| crystal | symmetry | theory | contrast of the mask's dense lines [%] | mask's difference in best focus between two pitches [nm] |
|---|---|---|---|---|
| C14 ReBe2 | - | Meep, on r2SCAN | 94.3 | 7.7 |
| Mn-Co-In compound MnCo2In2 | #71 | Meep, on r2SCAN | 92.4 | 10.6 |
| gadolinium manganese silicide GdMnSi | #129 | Meep, on r2SCAN | 95.2 | 7.3 |
| PuHg8 | I4/mmm | Meep, on r2SCAN | 95.9 | 17.7 |